First-principles data

r2SCAN+rVV10 run on NH2 adsorbed on amorphous InGaZnO4 with 6.9 OH per nm², coverage 0.86 per nm², intact (remark: one small patch, and a learned potential made the glass; the surface is metastable, as it has a lower form; a bond of the surface opens) finished: adsorbate net charge from Bader analysis = 0.00 e, E_vac(after adsorption) − E_vac(before adsorption) = -0.53 eV, magnitude of the net Hirshfeld spin moment on the adsorbate = 0.83 Bohr magnetons
PBEsol on HSE06 geometries run on α-quartz SiO2 in P3221, arsenic dopant on a silicon site paired with a nitrogen dopant on an oxygen site, charge +1, spin 1/2, about C1 symmetry, nucleus: O with 2 Si at 1.60 to 1.63 Å, 2.76 Å from the atom with the most spin finished: ¹⁷O isotropic hyperfine coupling constant = 0.08 MHz, uniaxial hyperfine constant b of the oxygen-17 nucleus (A∥ = a + 2b) = -3.93 MHz, ¹⁷O quadrupole coupling constant = -4.80 MHz, spin-up minus spin-down electron count in the atom's Voronoi cell = 0.022 electrons